Simulation summary

Task: estimate the r2SCAN meta-GGA result for Zr2TiCu (110) in P4/mmm (t_film = 8.7 Å).
Answer: mean density of states in a window of roughly ±0.2 eV centred on E_F 1.205 states/eV per atom

Task: estimate the r2SCAN meta-GGA result for the (010) surface of MgHg2Te3 in Imm2 (20.6 Å film).
Answer: conduction band minimum below the vacuum level 4.55 eV